{"formula": "one Mo adatom on unpassivated Si(100) with buckled Si–Si dimers in a p(2×2) arrangement", "case": "unreacted adsorbed state", "xc": "DFT-PBEsol", "remark": "the same calculation in r2SCAN+rVV10 missed its lab check", "energy gain on adsorption of an isolated atom, E(slab) + E(free atom) − E(adatom/slab) [eV]": 5.61}
{"formula": "single Cu adatom on monolayer MoS₂", "case": "unreacted adsorbed state", "xc": "r2SCAN+rVV10", "remark": "this method missed its lab check", "energy gain on adsorption of an isolated atom, E(slab) + E(free atom) − E(adatom/slab) [eV]": 1.78}
{"formula": "Ir/Ru(0001) (single adatom, 1 ML H in fcc hollows)", "case": "any adsorbate–surface reaction included", "xc": "DFT-PBEsol", "remark": "the same calculation in r2SCAN+rVV10 missed its lab check; it reacts with the surface, and a lower structure may well be missing", "energy gain on adsorption of an isolated atom, E(slab) + E(free atom) − E(adatom/slab) [eV]": 6.16}
{"formula": "Mg_1/α-Al₂O₃(0001) (adatom on the bare support)", "case": "unreacted adsorbed state", "xc": "rev-vdW-DF2", "remark": "the same calculation in r2SCAN+rVV10 missed its lab check", "energy gain on adsorption of an isolated atom, E(slab) + E(free atom) − E(adatom/slab) [eV]": 1.24}
{"formula": "single Rh adatom on TiN(111), with a full layer of O in the places of the next N, and H on one O in three", "case": "unreacted adsorbed state", "xc": "DFT-PBEsol", "remark": "the same calculation in r2SCAN+rVV10 missed its lab check; rests on an intact structure that is metastable against reacting with the surface; an idealized termination", "energy gain on adsorption of an isolated atom, E(slab) + E(free atom) − E(adatom/slab) [eV]": 2.51}